Calculated properties

| compound | system | method | remark | result |
|---|---|---|---|---|
| bare MgO (100) substrate | C atom (bonded to 3 H and C; one of 2 alike) of intact adsorbed AlMe2(OiPr), adsorption density 0.71 nm⁻² | r2SCAN+rVV10 | - | shortest bond length C-H 1.09 Å; longest bond length C-H 1.10 Å; bond length C-C 1.52 Å; height above the adsorbate-free surface's top heavy atom 3.3 Å |
| reaction Ru(acac)2(CO)2* → Ru(CH3C(O)CC(CH3)O)(acac)(CO)2* + H* on Al-terminated RuAl(100) precovered with 22.3 Ru per nm² | 1.61 nm² cell, acac: acetylacetonate | RPBE//rev-vdW-DF2 | the program warned about an electronic state; the search may have missed a lower arrangement of the layer; the clean surface was searched harder than the layer; it binds differently on the clean surface | energy of the transition state less that on the clean surface, both relative to the gas -0.27 eV |
| amorphous In-Ga-Zn-O (In:Ga:Zn = 3:1:1) | In atom (bonded to 6 O; 3.47 Å from the defect) at an O vacancy with one H 2.9 Å away (charge -1; as H on metal; the missing O was bonded to 2 In, 1 Ga and 1 Zn; the metals nearest to the vacant site are In at 1.4 Å, Ga at 1.7 Å, In at 2.5 Å, Zn at 2.5 Å and In at 3.6 Å) | DFT (r2SCAN) | such values missed their lab check, which had only other elements; a learned potential made the glass; metals trap two of the electrons, and in HSE06 such forms are almost never as stable as charge +1 | quadrupole coupling C_Q of ¹¹⁵In -261 MHz; field-gradient asymmetry η 0.58 |
| the gas-phase dissociative electron attachment e⁻ + AlCl3(PMe3) → AlCl2(PMe3)⁻ + Cl | - | CCSD(T)//ωB97X-D3(BJ) | not checked against measurements | thermochemical threshold energy at 0 K 3.97 eV |
| pristine Mo(110) | band of the C-H stretch of CH2 bonded to C and two Mo (the higher in wavenumber of 2 such; one mode per cell) at the reacting site after the step Et* → CH2=CH2* + H* (earlier: Et is adsorbed alone), cell area 1.1 nm² | DFT (PBEsol) | the product may have lower forms | mean length of the stretching bonds 1.101 Å |
| amorphous In-Ga-Zn-O (In:Ga:Zn = 1:2:1) | O atom (bonded to 2 In, 1 Ga and 1 Zn; to 2 In and 2 Ga without the defect; 3.01 Å from the defect) at an O vacancy holding two H (charge +2; as one H on metal and a hydroxyl; the missing O was bonded to 1 In, 1 Ga and 1 Zn; nearest metals Zn at 1.9 Å, Ga at 2.1 Å, In at 2.9 Å, Ga at 3.3 Å and Ga at 3.3 Å) | LAK on r2SCAN geometries | such values missed their lab check; a learned potential made the glass | quadrupole coupling C_Q of ¹⁷O 2.97 MHz |
| the aqueous cleavage of the Si-H bond of Si(SiH3)F2-H (a cluster model of silicon) by acid hydrolysis with H3O⁺ | 3 further explicit waters, etchant at 1 mol/L, associative path | r2SCAN-D4/SMD//B3LYP-D4 | this method missed its lab check; probably too high, as the hydronium must stay beside the bond | Gibbs energy of the reactant complex relative to the separated reactants (25 °C) 33.3 kJ/mol; Gibbs energy of the first intermediate relative to the separated reactants (adduct, 25 °C) 50.7 kJ/mol; Gibbs energy of the second intermediate relative to the separated reactants (adduct, 25 °C) 65.3 kJ/mol; Gibbs energy of the third transition state relative to the separated reactants (Si-H breaks and H transfer, 25 °C) 77.8 kJ/mol; Gibbs energy of the product complex relative to the separated reactants (25 °C) -59.4 kJ/mol |
| Ga dangling bond back-bonded to three N atoms near the interface of SiO₂ on the polar faces of Al₀.₂₅Ga₀.₇₅N | 0.6 Å into the Al0.25Ga0.75N from interface 1, the metal face, (0001), of Al0.25Ga0.75N against SiO2, total charge 0, reaction: Ga• + H2O → Ga-OH + H | RPBE + transition-state theory with a kT/h prefactor | one path at one site in one model; the released atom ends up bonded, not free; more than one step, with one saddle converged; not checked against measurements | log10 of the zero-point-corrected forward rate per second (at 125 °C) -3.2; log10 of the zero-point-corrected forward rate per second (at 400 °C) 3.6 |